First-principles data

crystal  space group  case  method  result
D019 Fe3Ga  P63/mmc  uniaxial strain ∥ [0001]: -1%  CHGNet 0.3.0 (machine-learned potential)  strain energy E_s 0.485 meV atom⁻¹; axial stress under uniaxial loading (tensile positive) -1.200 GPa
Ga3AlP2As2  Fmm2  (100) biaxial strain, ε_∥ = +1.5%, ε_⊥ = 0  MS2  strain energy E_s 5.956 meV atom⁻¹; average in-plane normal stress (+ tensile, − compressive) 2.860 GPa
AlN  F-43m  +1.5% shear strain between [110] and [001]  r2SCAN+D3(BJ)  strain energy E_s 1.370 meV atom⁻¹; τ_shear 2.961 GPa
FeBi2F8  C2/m  (001) biaxial strain, ε_∥ = +1.5%, ε_⊥ = 0  PET-OMat-S (machine-learned potential)  strain energy E_s 3.274 meV atom⁻¹; average in-plane normal stress (+ tensile, − compressive) 2.249 GPa
SnGe11  C222  -1.5% isotropic strain within the (010) plane  r2SCAN meta-GGA  strain energy E_s 4.826 meV atom⁻¹; average in-plane normal stress (+ tensile, − compressive) -2.126 GPa
Ga6AlPSb6  Imm2  -2% isotropic strain within the (001) plane  DFT (PBEsol)  strain energy E_s 6.413 meV atom⁻¹; average in-plane normal stress (+ tensile, − compressive) -1.939 GPa
TiNbW2Al12  Pmmm  under uniaxial strain of +1.5% in the [100] direction, other dimensions fixed  PET-OMAD-S (machine-learned potential)  strain energy E_s 2.002 meV atom⁻¹; axial stress under uniaxial loading (tensile positive) 2.779 GPa
TiTaIrNi5  Pmm2  -0.5% biaxial strain in the (010) plane  HSE06 hybrid DFT  strain energy E_s 0.720 meV atom⁻¹; average in-plane normal stress (+ tensile, − compressive) -2.002 GPa
GeS2  I-42d  uniaxial strain ∥ [001]: +3%  r2SCAN meta-GGA  strain energy E_s 1.170 meV atom⁻¹; axial stress under uniaxial loading (tensile positive) 0.530 GPa
IrBiS  P213  under uniaxial strain of -3.6% in the [001] direction, other dimensions fixed  r2SCAN+D3(BJ)+SOC  strain energy E_s 23.55 meV atom⁻¹; axial stress under uniaxial loading (tensile positive) -11.17 GPa
MgIn2HfO6  R-3  under uniaxial strain of -1.5% in the [1-100] direction, other dimensions fixed  r2SCAN meta-GGA  strain energy E_s 2.716 meV atom⁻¹; axial stress under uniaxial loading (tensile positive) -4.291 GPa
Rb4SiO4  P-1  under uniaxial strain of -3% in the [100] direction, other dimensions fixed  r2SCAN meta-GGA  strain energy E_s 3.902 meV atom⁻¹; axial stress under uniaxial loading (tensile positive) -1.935 GPa
stannite Cu2CdGeSe4  -  +2% isotropic strain within the (001) plane  r2SCAN meta-GGA  strain energy E_s 3.778 meV atom⁻¹; average in-plane normal stress (+ tensile, − compressive) 1.330 GPa
In3AlNAs3  P3m1  (0001) biaxial strain, ε_∥ = +2.4%, ε_⊥ = 0  r2SCAN+SOC  strain energy E_s 13.15 meV atom⁻¹; average in-plane normal stress (+ tensile, − compressive) 3.531 GPa
Mg2RuCu  P4/mmm  +1% isotropic strain within the (110) plane  PET-OMat-S (machine-learned potential)  strain energy E_s 1.559 meV atom⁻¹; average in-plane normal stress (+ tensile, − compressive) 1.656 GPa
high quartz (SiO2)  -  uniaxial strain ∥ [0001]: +0.8%  DFT (PBEsol)  strain energy E_s 0.275 meV atom⁻¹; axial stress under uniaxial loading (tensile positive) 0.808 GPa